Calculated properties

formula  space group  system  functional  remark  result
intermediate of the gas-phase ligand exchange Co(Me-amd)2 + AlCl3 → Co(Me-amd)Cl + Al(Me-amd)Cl2  -  quartet, with both the old and the new bonds; Me-amd: N,N'-dimethylacetamidinate  ωB97X-D3(BJ)  -  d(Al–N) for the bond formed by the reaction 1.86 Å; MBO(Al–N) for the bond formed during the reaction 0.86
V_O near the interfaces of an Al2O3/SiO2 bilayer on Si(001)  -  0.9 Å deep in a-SiO2 on the lower Si(001) face, interface 4, 2 Si neighbours  HSE  one site in one model; this method missed its lab check  isotropic Si-29 hyperfine coupling constant of the atom with the largest spin density, charge state +1 -455.8 MHz
wurtzite InN  No. 186  carbon at the indium position, defect charge +1, C in a relaxed off-site position, scattering by free carriers excluded, 1e20 defects per cm³, mean over crystal directions  HSE06 (partly with r2SCAN force constants) + T-matrix and Boltzmann transport  the same calculation in r2SCAN missed its lab check on dopants that give free carriers; the defect's scattering is probably a little low; from a small supercell, whose images affect the defect strongly; rough, as an atom is too loosely held to be harmonic  phonon thermal conductivity at 300 K with defect-induced force-constant changes but no mass difference 21.0 W/(m K)
amorphous 1:3:2 indium-gallium-zinc oxide  -  metal with the most spin at an O vacancy holding one H (charge 0; with one electron trapped on metals)  LAK on r2SCAN geometries  not checked against measurements; a learned potential made the glass; the isotropic part lacks core polarization; such forms are almost never the stable ones; some sites may ionize in a larger cell; some sites have a separate and much higher structure than the next lower charge's  average ⁶⁹Ga A_iso over 17 sites where that is Ga 2243 MHz; minimum ⁶⁹Ga A_iso over 17 sites where that is Ga 567 MHz; maximum Fermi contact coupling A_iso of ⁶⁹Ga over the 17 sites where that is Ga 4061 MHz; 1σ of the ⁶⁹Ga Fermi-contact hyperfine coupling across 17 sites where that is Ga 989 MHz
ferroelectric orthorhombic HfO2  -  complex formed by silicon at the hafnium position and silicon at the hafnium position, charge -1, spin 1/2, about C1 symmetry, nucleus: Si with 6 O at 1.79 to 1.87 Å, part of the defect, 3.12 Å from the atom with the most spin  r2SCAN on HSE06 geometries  this charge is never the stable one; the electron may be partly the host's own; the isotropic part lacks core polarization  ²⁹Si Fermi contact term -41.0 MHz; anisotropic ²⁹Si hyperfine constant b (A∥ = a + 2b) -1.92 MHz
reaction Ta(HN(CH3)2)(N(CH3)2)4(NH2)* → Ta(N(CH3)2)4(NH2)* + HN(CH3)2* on N-terminated ε-TaN(10-11)  -  -  r2SCAN+rVV10//rev-vdW-DF2  the same calculation in rev-vdW-DF2 missed its lab check  intrinsic activation energy of the surface step, from the adsorbed reactant 0.34 eV
amorphous 3:2:1 indium-gallium-zinc oxide  -  O atom (bonded to 2 In and 1 Ga; 2.85 Å from the defect) at interstitial H (charge +1; as a hydroxyl; nearest metals Ga at 2.5 Å, In at 2.6 Å, In at 2.7 Å, In at 2.8 Å and In at 2.8 Å)  r²SCAN  not checked against measurements; a learned potential made the glass; without the cell's charged background, about 0.2 eV higher per unit of positive charge; with the core hole its sign may differ  O 1s binding energy shift without final-state effects, relative to the O average in the defect-free film -0.03 eV; ΔE_B(O 1s, initial state) with respect to the same site in the defect-free cell 0.61 eV
MoC (molybdenum carbide)  No. 187  tin at the carbon position  RPBE on r2SCAN geometries  not checked against measurements  defect formation energy of dissolved Sn, carbon chemical potential from diamond, Sn from its bulk 8.15 eV
clean GaP(001)-2×4 with mixed dimers  -  reaction H2O(g) → OH* + H* (dissociative adsorption; OH goes to the Ga atom and H to the P atom) at the two atoms of one dimer (bare Ga and bare P), 2.36 nm² cell  r2SCAN+rVV10  this method missed its lab check on barriers  activation energy from the adsorbed state 0.71 eV; ΔE_TS (vs. separated reactants) 0.09 eV; ΔE‡_rev 0.92 eV
amorphous 5:1:6 indium-gallium-zinc oxide  -  O atom (bonded to 3 In and 1 Zn at 1.92 to 2.26 Å), undefected host, quenched structure no. 5  r2SCAN with semicore states  such values missed their lab check; a learned potential made the glass  nuclear quadrupole coupling constant C_Q of ¹⁷O 2.47 MHz
rutile TiO2  P42/mnm  Ag on Ti's site, charge -3, atom: Ti with 6 O at 1.85 to 2.02 Å, 2.9 Å from the defect  r²SCAN  -  QTAIM atomic charge of Ti in the ground state 2.31 e; Δq_Bader(Ti) relative to the pristine bulk -0.03 e
second transition state in the aqueous oxidation of the Ge-Ge bond of Ge(GeH3)2(OH)-GeH3 (a cluster model of germanium) by H2O2 with NH3  -  3 further explicit waters, etchant at 1 mol/L, its parts already together, multistep oxidation; at this point: Ge-O forms, Ge-Ge breaks, O-O breaks and H transfer  B3LYP-D4/C-PCM  -  Ge–Ge distance to the leaving group 2.621 Å; imag. freq. (abs. value) 452 cm-1
single gold adatom at an A-type step, with its square microfacet, on Ru(0001)  -  -  GGA-PBEsol  -  distance to the closest Ru atom at the foot of the step 2.69 Å; Bader atomic charge at the step foot -0.34 e; magnitude of the Hirshfeld-partitioned spin moment at the step foot 0.00 μB
amorphous 3:1:2 indium-gallium-zinc oxide  -  In atom (bonded to 6 O; 2.85 Å from the defect) at interstitial H (charge -1; as a hydroxyl; nearest metals Ga at 2.3 Å, Zn at 2.6 Å, In at 2.7 Å, Ga at 2.8 Å and In at 2.8 Å)  r²SCAN  such values missed their lab check, which had only other elements; a learned potential made the glass; it may ionize in a larger cell; metals trap two of the electrons, and in HSE06 such forms are almost never as stable as charge +1  quadrupole coupling constant C_Q of ¹¹⁵In -115 MHz; quadrupole asymmetry parameter η 0.13
attack of two HF on the Si–O bond of Si(NH2)2(OH)–OSiH3 (SiON cluster model) in water  -  1 M pre-complexed etchant, +3 explicit H2O, associative route  r2SCAN-D4/SMD//B3LYP-D4  this method missed its lab check  Gibbs free energy of the reactant complex relative to the separated reactants at 25 °C -15.7 kJ mol⁻¹; ΔG‡(TS1) vs. separated reactants (Si–F formation + H transfer, 25 °C) 6.6 kJ mol⁻¹; ΔG for forming the first intermediate, an adduct, from the separate reactants at 25 °C -50.2 kJ mol⁻¹; ΔG(TS2, 2 H transfers) vs. separated reactants at 25 °C -48.6 kJ mol⁻¹; Gibbs free energy change from the separated reactants to the second intermediate, an adduct, at 25 °C -79.9 kJ mol⁻¹; Gibbs free energy change from the separate reactants to transition state 3 (forming the Si–O bond and transferring H) at 25 °C -35.2 kJ mol⁻¹
wurtzite AlN  -  complex formed by hafnium at the aluminum position and carbon at the nitrogen position, charge -1, spin 1/2, about Cs symmetry, nucleus: Al with 4 N at 1.85 to 1.90 Å, 5.32 Å from the atom with the most spin, mean of 2 alike  PBEsol on HSE06 geometries  -  atomic spin population (Voronoi partitioning) 0.008 electrons
first-order saddle point of the gas-phase silylation reaction Ti(CH3CH(CH3)O)4 + SiH4 -> Ti(CH3CH(CH3)O)3(SiH3) + CH3CH(CH3)OH  -  singlet PES  ωB97X-D3(BJ)  -  distance between the H and O atoms of the bond being made 1.15 Å; Mayer bond index for the forming H-O bond 0.47
GaAs (gallium arsenide)  No. 216  silicon on the gallium sublattice at the Ga core of an undissociated 60° perfect dislocation, Burgers vector 1/2⟨110⟩, line along ⟨110⟩, glide plane (111), core structure: glide set, with a 5/7 ring and a single period, one defect per 16.0 Å of line  r²SCAN  this method missed its lab check in Si; includes the potential of a charged line, which depends on the cell  binding energy to the dislocation (positive = attractive) at a Fermi level 0.16 eV above the VBM 0.40 eV; binding energy to the dislocation (positive = attractive) at a Fermi level 0.72 eV above the VBM 0.96 eV
CH3CHOH adsorbed on Rh(111) with a precoverage of 3.0 PF3 nm⁻²  -  slab cell with a surface area of 1.01 nm²  rev-vdW-DF2  -  nearest-neighbour C_ads–Rh_surf distance 2.08 Å; nearest-neighbour O_ads–Rh_surf distance 2.25 Å; d_max(C-H) within the adsorbate 1.11 Å; d_C–C of the adsorbed species 1.51 Å; internal C-O bond length of the adsorbate 1.46 Å; internal O-H bond length of the adsorbate 0.98 Å
N on O's site near the interface of amorphous Al2O3 on amorphous InGaZnO4  -  0.6 Å into the amorphous InGaZnO4 from interface 2, at a site bonded to 1 Al + 1 Ga + 1 In  r²SCAN  one site in one model; a metastable level in HSE06; the glass itself may hold the carrier; includes a wider rearrangement of the stack; not converged with the cell's size; an unsure charge correction; its depth differs with its charge; the same calculation in HSE06 missed its lab check  E(+5/+4) − E_V, with E_V of amorphous InGaZnO4 0.99 eV
WZ AlN(0001) between (0001)-oriented ruthenium plates with no voltage across them  -  8 cation planes thick, hcp Ru strained to fit the film, abrupt single-domain model, with 2/3 N added for each outermost cation at its top interface, polarized away from the top interface  PBEsol on r2SCAN+rVV10 geometries  not checked against measurements; sensitive to the k-mesh in the reference capacitor  Δ(E_CBM − E_F) at the top interface relative to the stoichiometric termination -1.14 eV
amorphous In-Ga-Zn oxide (In:Ga:Zn = 4:1:1)  -  O atom (bonded to 4 In at 2.07 to 2.41 Å), defect-free, quenched sample 7  LAK on r2SCAN geometries  such values missed their lab check; a learned potential made the glass  nuclear quadrupole coupling constant C_Q of ¹⁷O 2.22 MHz
zero-bias junction of w-ZnO(0001) with Ta-terminated TaC(111) on both sides  -  film with 8 cation planes, rocksalt TaC coherently strained to it, no domain walls  PBEsol on r2SCAN+rVV10 geometries  the same calculation in r2SCAN+rVV10 missed its lab check; an interface reacted; sensitive to the k-mesh; carriers spilled into the film in r2SCAN+rVV10, so barriers and fields reflect a pinned band edge, not the interface; includes any change in the interface's bonding  change in electron barrier height on polarisation reversal (pointing away from the electrode minus towards it) -0.72 eV
wz-AlN:Mg,Si with 16.7% Mg and 16.7% Si as percentages of all cation sites  -  (0001) film under -2% biaxial strain, one quasirandom Al32Mg8Si8N48 supercell, lowest of the unconstrained polarization-reversal paths found, 48 f.u. reversed  GGA-PBEsol  not checked against measurements  ΔE_sw (switching barrier) 87.5 meV per formula unit
gaseous SiCl3(O2CH)  -  name: trichloro(formato)silane  binary-encounter-Bethe (BEB) theory on G0W0 levels//ωB97X-D3(BJ)  not checked against measurements  electron impact energy at maximum σ_ion 78 eV
decomposition of surface-bound CH3CH(CH3)OH to surface-bound CH3CH(CH3)O and H on Mo(110) with 4.5 coadsorbed N(CH3)2 per nm²  -  slab cell with a surface area of 1.12 nm²  optB88-vdW//rev-vdW-DF2  the same calculation in rev-vdW-DF2 missed its lab check on clean surfaces' barriers; the layer rearranges into a higher form than its reference, and a lower one may exist; it binds differently on the clean surface  change in transition-state energy from the clean surface, with both energies relative to the gas 0.76 eV
HfO2 on Si(001)  -  Hf atom (bonded to 5 O at 1.95 to 2.19 Å; 3.7 Å from the defect's centre; 2.4 Å into the amorphous HfO2 from the interface) at a Si dangling bond (backed by three Si) (charge 0; spin moment 1 μB; 0.7 Å into the Si from the interface) in a stack  HSE  one small model of the interface  q_Hf (IAO, ground state) 1.54 e
aqueous cleavage of the Si-O bond of SiH(SiH3)2-OH (a cluster model of silicon) by F⁻  -  3 additional explicit water molecules, 1 M etchant, associative mechanism  ωB97M-V/C-PCM//B3LYP-D4  this method missed its lab check; the change with temperature is unreliable; rough, as its top isn't a saddle  log10 of the reaction rate per bond in 1/s from the Eyring equation at 80 °C with 1 M etchant -1.6
wurtzite ZnO  No. 186  sulfur at the oxygen position, charge +1, spin 1/2, about C1 symmetry, nucleus: Zn with 3 O at 1.93 to 1.94 Å and 1 S at 2.28 Å, 2.28 Å from the atom with the most spin, the higher in isotropic coupling's size of 2 such  HSE  this charge is never the stable one; not fully relaxed; probably depends on the cell's size; sensitive to the k-mesh; the isotropic part lacks core polarization  ⁶⁷Zn isotropic hyperfine interaction A_iso -27.0 MHz; axial component (A∥ − A_iso)/2 of the ⁶⁷Zn hyperfine tensor 4.74 MHz
gas-phase oxidative addition Ru(Me-amd)2(CO) + CH3OH → RuH(Me-amd)2(CH3O)(CO)  -  Me-amd: N,N'-dimethylacetamidinate  ωB97X-D3(BJ)  the path may end in a higher isomer of the product  q(Ru) (Hirshfeld, product) 0.53 e
the second transition state in the aqueous oxidation of the Si-Ge bond of Si(OH)3-GeH3 (a cluster model of SiGe) by H2SO5  -  3 further explicit waters, etchant at 1 mol/L, its parts already together, multistep oxidation; at this point: Ge-O forms, Si-Ge breaks, O-O breaks and 2 H transfers  B3LYP-D4/C-PCM  -  interatomic distance r(Si-Ge) for the bond to the departing group 2.477 Å; imag. freq. (abs. value) 461 cm-1
β-Si3N4(10-10) with 4.5 NH2 and 4.5 NH per nm²  -  band of the antisymmetric N-H stretch of NH2 bonded to Si (one mode per cell) at the reacting site after the step N-H* + Hf(NMe2)4 → N-Hf(NMe2)3* + HNMe2, 1.3 nm² cell  GGA-PBEsol  the product may have lower forms  d_avg of the bonds involved in the stretching mode 1.020 Å